{"formula": "NaGeO(AsO4)", "sg": "Pnma, No. 62", "xc": "DFT (r2SCAN)", "net magnetization [μ_B/atom]": 0.00}
{"formula": "Ir2Se2BrCl", "sg": "P3m1", "xc": "r2SCAN+rVV10", "net magnetization [μ_B/atom]": 0.00}
{"formula": "LiMn2FeO4", "sg": "I-42m, No. 121", "xc": "DFT (r2SCAN)", "net magnetization [μ_B/atom]": 0.62}
{"formula": "Si9Sb", "sg": "P-3m1", "xc": "r2SCAN+rVV10", "net magnetization [μ_B/atom]": 0.00}